cyclo[CH(CH2CH3)CH2CH2CH2CH2CH2] surface species on ruthenium (10-15)
functional: detailed balance with unit sticking on r2SCAN+rVV10//rev-vdW-DF2
remark: the same calculation in rev-vdW-DF2 missed its lab check on binding energies
log10(kd/s⁻¹) for desorption at 200 °C: 1.2
log10(kd/s⁻¹) for desorption at 300 °C: 4.0
log10(kd/s⁻¹) for desorption at 400 °C: 5.9

MoOBr3 adsorbed on Si-terminated tetragonal MoSi2(112)
functional: detailed balance with unit sticking on r2SCAN+rVV10//rev-vdW-DF2
remark: the same calculation in rev-vdW-DF2 missed its lab check on binding energies; some starts fell apart, so it may be short-lived
log10(kd/s⁻¹) for desorption at 200 °C: -22.7
log10(kd/s⁻¹) for desorption at 300 °C: -15.5
log10(kd/s⁻¹) for desorption at 400 °C: -10.4